- Pt<sub>7</sub>Pd (Fm-3m, No. 225): PET-MAD-S 1.6 (machine-learned potential) polycrystalline P-wave velocity 3.551 km/s, v<sub>t</sub> (polycrystal) 1.265 km/s, Debye temperature from elastic constants 172.2 K
- LiGa<sub>6</sub>Al (P4/mmm, No. 123), at p = 10 GPa: DFT-r2SCAN crystal density 6.396 g/cm³, nearest-neighbor distance averaged over all atoms 2.716 Å, mean distance between the lithium site and the 12 closest atoms 2.718 Å
- CO<sub>2</sub> (P4<sub>2</sub>/mnm, No. 136): DFT (LDA) electron effective mass 0.83 m_e
- Ti<sub>2</sub>Co<sub>2</sub>Cu<sub>2</sub>InAl (P-4m2, No. 115): DFT-PBEsol mean atomic volume 13.3 A^3/atom
- In<sub>4</sub>Al<sub>2</sub>Sb<sub>3</sub>As<sub>3</sub> (P-4m2, No. 115): DFT-PBEsol lowest q = 0 optical phonon frequency ν<sub>opt</sub> (minus sign if imaginary) 29.51 cm^-1
- CuScO<sub>2</sub> (Fdd2, No. 43): DFT-PBEsol calculated band gap E<sub>g</sub> 2.23 eV; vs observed: CuScO2 (phase not stated): band gap = 3.5 eV
- Ga<sub>5</sub>As<sub>2</sub>Bi<sub>3</sub> (I-4m2, No. 119), fixed Ga<sub>5</sub>As<sub>2</sub>Sb<sub>3</sub> cell: DFT-PBEsol N(E) within ~0.2 eV of E<sub>F</sub> 0.066 states/eV per atom
- Ta<sub>4</sub>Os<sub>2</sub>NiPdSn<sub>4</sub> (I-4, No. 82): DFT-r2SCAN calculated minimum vertical band gap 0.981 eV
- Sc<sub>2</sub>RuAu (Fm-3m, No. 225): DFT-r2SCAN bulk elastic modulus 137 GPa
- LiH2I (P21/m), +1.5% biaxial strain in the (001) plane: revPBE0 calculated minimum vertical band gap 6.676 eV
- K<sub>2</sub>MgPbI<sub>6</sub> (Fm-3m, No. 225): DFT (LDA) calculated band gap E<sub>g</sub> 1.66 eV
- MnNi<sub>2</sub>Mg<sub>3</sub> (P4/mmm, No. 123): DFT-HSE06 (remark: not the ground state; doubtful: it relaxed to a cell whose proportions differ from the given one's by over 8%) mean atomic volume 16.1 A^3/atom